crystal & space group & system & theory & remark & result \\
\hline
Ba2Ga3Si & P-6m2 & neutral Ga vacancy (site 1 of 3), 24-atom cell & r2SCAN meta-GGA & - & density of states within about 0.4 eV of the Fermi energy 0.504 states/eV per atom \\
Sr2RuRhO6 & R-3 & neutral H interstitial, 30-atom cell & r2SCAN50 & doubtful & calculated widest band gap in the vicinity of the Fermi level 4.365 eV; calculated E$_{gap}$ (HOMO-LUMO) 4.365 eV \\
ordered CoGa$_{0.8}$Al$_{0.2}$ & P4/mmm, no. 123 & (101) facet, 5.6 Å film & MACE-MPA-0 (machine-learned potential) & - & E$_{surf}$ 2.23 J/m^2 \\
MnNi$_4$Ge & C2/m, no. 12 & - & HSE06 hybrid DFT & - & density of states within about 0.2 eV of the Fermi energy 0.266 states/eV per atom; spin polarization near the Fermi level 0.96 %; maximum local spin moment 3.912 μ_B \\
NbCo$_2$B$_2$ & Cmc2$_1$, no. 36 & (010) facet, 9.5 Å film & r2SCAN meta-GGA & - & E$_{vac}$ − E$_F$ 4.42 eV \\
CuSe & Cmcm & Br substituting for Se (4-fold site), 1 in 18 & HSE06 hybrid DFT & - & density of states within about 0.4 eV of the Fermi energy 0.290 states/eV per atom \\
ZnPSeS$_2$ & C2/m, no. 12 & - & rVV10 & - & electron effective mass m* 0.20 mₑ \\
beta-Ti$_3$Au & Pm$\bar{3}$n, no. 223 & Hf at the Ti position (Hf$_{Ti}$), 1 in 24 & SOGGA & - & density of states within about 0.4 eV of the Fermi energy 1.119 states/eV per atom \\
Li$_2$PdBr$_6$ & P$\bar{3}$1m, no. 162 & 2D form, 2 layers & HSE06+D3 & - & CBM depth below vacuum 5.57 eV \\
LaPd$_2$Sn$_2$ & C2/m, no. 12 & (010) facet, 6.8 Å film & r2SCAN meta-GGA & - & density of states within about 0.2 eV of the Fermi energy 0.643 states/eV per atom \\
LuPtP & P$\bar{6}$m2, no. 187 & - & DFT-LDA & - & density of states within about 0.2 eV of the Fermi energy 0.368 states/eV per atom; mean carrier speed at the Fermi energy 5.911 10⁵ m/s \\
Mg3Cd3SSe5 & Cm & - & HSE06 hybrid DFT & - & calculated widest band gap in the vicinity of the Fermi level 2.511 eV; calculated E$_{gap}$ (HOMO-LUMO) 2.511 eV \\
Sc$_3$NiAl$_5$ & P31m, no. 157 & - & AM05 & - & density of states within about 0.4 eV of the Fermi energy 0.393 states/eV per atom \\
Mg3Pb5S8 & Amm2 & neutral S vacancy (site 2 of 6), 32-atom cell, from the pure elements & DFT-LDA & doubtful: it includes the strain energy of another functional's geometry & E$_f$ 2.80 eV \\
NaFeP & P4/nmm, no. 129 & (101) facet, 9.8 Å film & PBEsol+DMFT & - & largest lasting magnetic moment of any d shell in the paramagnetic regime 1.355 μ_B; instantaneous d-shell moment (maximum over sites) 2.022 μ_B; quasiparticle mass renormalization 2.989 \\
MoCrC$_2$ & P$\bar{3}$m1, no. 164 & Mn at the Cr position (Mn$_{Cr}$) (site 1 of 2), 1 in 8 & DFT (PBEsol) & - & substitution energy E$_{sub}$ 0.11 eV \\